DFT results

compound, symmetry, case, functional, remark, result
SrPdAg4, P-6m2, "neutral strontium vacancy, 36-atom cell, from the pure elements", MACE-MPA-0 (machine-learned potential), -, formation energy 2.93 eV
Ti2IrPdCu2Al2, P-4m2, "gold on the palladium site, 1 in 4", MACE-MPA-0 (machine-learned potential), -, substitution energy 0.63 eV
HfZr4Zn, P4/mmm, "(101) surface plane, 12.2 Å film", DFT-r2SCAN, -, calculated band gap 0.00 eV
Ta3Nb5N6, Amm2, -, vdW-DF-cx, doubtful: it includes the strain energy of another functional's geometry, energy of mixing from Nb4N3 and Ta4N3 in the I4/mmm structure -0.247 meV/atom
BaIr2GaSn, P4/nmm, -, DFT-PBEsol, -, lowest optical phonon at the zone centre (negative if imaginary) 49.97 cm⁻¹
Na2SO3, P-3, "neutral oxygen vacancy, 36-atom cell, from the pure elements", DFT-HSE06, doubtful: it includes the strain energy of another functional's geometry, formation energy 3.91 eV
Zr2N2O, C2/m, "(110) surface plane, 11.7 Å film", r²SCAN+D3(BJ)-ATM, -, ionization potential 5.03 eV
SrNbNO2, I4cm, -, DFT-HSE06, -, lattice constant a 5.562 Å; lattice constant c 8.625 Å; density 5.639 g/cm³; mean distance to the nearest neighbour 2.039 Å; shortest distance between two atoms 1.807 Å
Mg6TiO8, Fm-3m, "neutral oxygen vacancy (6-fold site), 30-atom cell, from the pure elements", DFT-PBEsol, -, formation energy 6.74 eV
La3Ir2, R-3, -, AM05, -, density of states within about 0.4 eV of the Fermi level 0.793 states/eV per atom
Cu2CdSnTe4, I-42m, "Zn substituting for Cd, 1 in 4", DFT-r2SCAN, -, lattice constant a 6.224 Å; lattice constant c 12.33 Å; mean distance from the doped site to its 4 nearest neighbours 2.691 Å; change in volume per atom -1.300 %
SrMoF6, P312, "neutral native fluorine interstitial, 24-atom cell", r²SCAN+D3(BJ)-ATM, -, calculated widest gap near the Fermi level 2.938 eV; calculated gap between filled and empty levels 0.000 eV
AlPd11Sn4, Ama2, far pair, DFT-HSE06, doubtful: it includes the strain energy of another functional's geometry, interaction energy of the pair (negative for attraction) 0.489 eV
Y2CdGe2, P4/mbm, "tin on the germanium site, 1 in 12", DFT-PBEsol, -, density of states within about 0.4 eV of the Fermi level 0.327 states/eV per atom
Ag2Si4Bi5As, P1, -, PET-OMAD-S (machine-learned potential), -, formation energy 0.32 eV/atom
Ca6RuO8, Fm-3m, "V substituting for Ru, 1 in 4", PBEsol+DMFT, -, largest lasting moment of a d shell in the paramagnet 1.794 μB; largest instantaneous moment of a d shell 2.115 μB
BaMoO4, C2/c, -, optPBE-vdW, -, onset of strong absorption (10 per μm) 4.161 eV; reflectance at 589 nm 13.85 %; refractive index at 589 nm 2.186; extinction coefficient at 589 nm 0.000; refractive index at 193 nm 2.288; extinction coefficient at 193 nm 0.760
ZrCu2Ga, Fm-3m, "(110) surface plane, 8.7 Å film", DFT-PBEsol, -, density of states within about 0.2 eV of the Fermi level 0.452 states/eV per atom
La2WMoC3, Cm, "(010) surface plane, 5.1 Å film", DFT-HSE06, -, density of states within about 0.2 eV of the Fermi level 0.274 states/eV per atom
Ga2AlN2P, Imm2, "(100) surface plane, 6.8 Å film", HISS, -, ionization potential 6.47 eV
NiCu, P63/mmc, "(10-10) surface plane, 4.3 Å film", DFT-PBEsol, -, magnetic moment 0.21 μB/atom
Hf2Co2Au, P4/mbm, "(101) surface plane, 10.2 Å film", DFT-r2SCAN, -, work function 3.74 eV
SrSnF6, P312, "neutral lithium interstitial, 24-atom cell, from the pure elements", TPSS, doubtful: it includes the strain energy of another functional's geometry, formation energy -1.20 eV
Sb4Te3, C2/m, "tin on the antimony site (site 4 of 4), 1 in 24", r²SCAN+D3(BJ), -, substitution energy -0.33 eV